Computed values

crystal; space group; method; remark; result; experimental value
Al4Si2O8(OH)F3; Pc; HSE06; -; computed least direct gap 7.86 eV; -
Li3OCl; Pm-3m; HSE06; -; computed least direct gap 6.44 eV; -
CaH2P2O7; C2/c; HSE06; -; computed least direct gap 7.72 eV; -
Sr2MgWO6; I4/m; HSE06; -; "computed least direct gap 4.58 eV; density 6.45 g/cm³; energy above competing phases -46 meV/atom"; optical gap = 3.6 eV (onset of absorption, approximate)
RbLaO₂; R3̄m; HSE06; -; "computed least direct gap 4.86 eV; computed band gap with spin-orbit coupling 4.76 eV"; -
BaSrSiS₄; P2₁/m; HSE06; -; "computed least direct gap 4.00 eV; computed band gap with spin-orbit coupling 3.88 eV; density 3.47 g/cm³; energy above competing phases -14 meV/atom"; -
MgHfO3; R3c; HSE06; -; "computed least direct gap 6.93 eV; computed band gap with spin-orbit coupling 6.89 eV; density 7.32 g/cm³; energy above competing phases 29 meV/atom"; -
PbErCuSe3; Pnma; HSE06; 4f levels left out; computed least direct gap 2.16 eV; -
LiCa4B3N6; Im-3m; r2SCAN; -; computed least direct gap 3.54 eV; -
NdTa₃O₉; P2₁/m; HSE06; 4f levels left out; computed least direct gap 4.99 eV; -
Sr₃Ga₂O₆; R3c; HSE06; -; "computed least direct gap 4.67 eV; computed band gap with spin-orbit coupling 4.67 eV"; -
PbZrO4; P2/c; HSE06; -; computed least direct gap 3.52 eV; -
AuW₂₃N₄₈; P1; HSE06; -; computed least direct gap 0.35 eV; -
trilithium arsenide; P6₃/mmc; HSE06; -; computed least direct gap 2.51 eV; -
Li₅NbO₅; C2/m; HSE06; -; computed least direct gap 4.77 eV; -
dipotassium sulfite; P3̄m1; HSE06; -; computed least direct gap 6.57 eV; -